DFT results

hydroxylated monoclinic HfO₂(001) with 7.6 bridging OH/nm², reaction O-H* + O-Hf(NEtMe)3* → (O)2Hf(NEtMe)2* + HNEtMe (later ligand exchange; following O-H* + Hf(NEtMe)4 → O-Hf(NEtMe)3* + HNEtMe; the grafted Hf is bonded to two O and one OH of the surface), 1.06 nm² slab cell by HSE06-D3(BJ)//r²SCAN+rVV10 (remark: r2SCAN+rVV10 missed its lab check on barriers) => barrier height 0.44 eV, backward barrier from the adsorbed products 1.23 eV, overall energy barrier including desorption (largest rise from any state to a later one) 1.23 eV
Si(111) with one H bonded to every outermost Si atom, etch step (*Si)SiBr3 + HF(g) + H2O(g) → *SiH + H2O(g) + SiBr3F(g) (HF breaking the last Si-Si back bond, with H2O as the proton's relay), lateral cell area of 1.15 nm² by rev-vdW-DF2//r²SCAN+rVV10 (remark: r2SCAN+rVV10 missed its lab check on barriers; a higher saddle may lie on the way; the saddle covers only a later part of the step) => activation energy from the adsorbed state 1.88 eV, energy of the transition state relative to the isolated reactants 1.17 eV
methylated amorphous SiO2 (a model of SiOCH), with 2.8 Si-CH3 and 1.4 OH per nm², reaction O-H* + HfI4 → O-HfI3* + HI, 1.45 nm² cell by HSE06-D3(BJ)//r²SCAN+rVV10 (remark: r2SCAN+rVV10 missed its lab check on barriers; one patch of a glass that a learned potential made; the slab may have a lower form) => activation barrier from the adsorbed state 0.63 eV, apparent barrier (transition state vs. separated reactants) -0.64 eV
amorphous Al2O3 with 7.2 OH per nm², reaction O-H* + Mo(NtBu)2(NMe2)2 → O-Mo(NtBu)2(NMe2)* + HNMe2 (Mo(NtBu)2(NMe2)2 = bis(tert-butylimido)bis(dimethylamido)molybdenum) at a full inhibitor layer of ethanol (bound by EtOH + OH* → C2H5O* + H2O; 5.4 per nm²), 1.11 nm² cell by ωB97M-V//r²SCAN+rVV10 (remark: not checked against measurements; a surface atom is drawn up, over an unknown barrier; an unconfirmed saddle; crowded by its periodic images; one patch of a glass that a learned potential made; the slab has a lower form) => activation barrier from the adsorbed state 2.69 eV
H-covered Si(001)-2×1, reaction PH3(g) + H* → PH2* + H2(g) (exchange with a surface group; the two bonds swap partners) at a surface Ge atom next to Ge, 2.36 nm² cell by rev-vdW-DF2//r²SCAN+rVV10 (remark: not checked against measurements) => activation energy from the adsorbed state 1.95 eV, apparent activation energy (TS relative to the separated reactants) 1.75 eV, backward barrier from the adsorbed products 2.16 eV, overall energy barrier including desorption (largest rise from any state to a later one) 1.95 eV
a-Si₃N₄ with 4.3 NH₂/nm² and 4.3 NH/nm², reaction Ru(tmm)(CO)3 → Ru(tmm)(CO)2* + CO (Ru(tmm)(CO)3 = tricarbonyl(trimethylenemethane)ruthenium), lateral cell area: 1.16 nm² by optB88-vdW//r²SCAN+rVV10 (remark: r2SCAN+rVV10 missed its lab check on barriers; its edge-sharing tetrahedra may be unusually reactive; one patch of a glass that a learned potential made; the slab has a lower form) => activation barrier from the adsorbed state 1.49 eV, apparent barrier (transition state vs. separated reactants) 0.71 eV
wz-CoO(0001) with 5.7 bridging OH nm⁻², as a model of the native oxide on cobalt, reaction O-H* + Ru(EtCp)2 → O-Ru(EtCp)* + EtCpH (Ru(EtCp)2 = bis(ethylcyclopentadienyl)ruthenium), lateral cell area: 1.40 nm² by r²SCAN+rVV10 (remark: this method missed its lab check on barriers) => activation barrier from the adsorbed state 1.88 eV, apparent barrier (transition state vs. separated reactants) 0.83 eV
pristine W(110), reaction EtI → C2H5* + I* (EtI = iodoethane), lateral cell area: 1.13 nm² by r²SCAN+rVV10 (remark: this method missed its lab check on barriers) => activation barrier from the adsorbed state 0.19 eV, apparent barrier (transition state vs. separated reactants) -1.36 eV
GaN(0001), with three Cl for every four top Ga atoms, etch step *GaCl2 + HF(g) → *GaCl2-F + H (on 1 N) (HF splitting its H-F bond), lateral cell area of 1.05 nm² by rev-vdW-DF2//r²SCAN+rVV10 (remark: not checked against measurements; a barrierless path may exist; a higher saddle may lie on the way; the polar slab has an unscreened field; the saddle covers only a later part of the step) => activation energy from the adsorbed state 1.50 eV, energy of the transition state relative to the isolated reactants 1.22 eV, max_(i<j) (E_j − E_i) along the reaction path 1.50 eV
bare Ge(100) surface with buckled (asymmetric) dimers ordered p(2×2), reaction Hf(NEtMe)4 → Hf(NEtMe)3* + NEtMe* (dissociative adsorption), 1.28 nm² slab cell by HSE06-D3(BJ)//r²SCAN+rVV10 (remark: r2SCAN+rVV10 missed its lab check on barriers; a lower path may exist; crowded by its periodic images) => activation energy from the adsorbed state 0.86 eV, apparent activation energy (TS relative to the separated reactants) -2.01 eV, activation energy for the back reaction 0.38 eV, ΔE‡_overall, largest rise from any state to a subsequent one 0.86 eV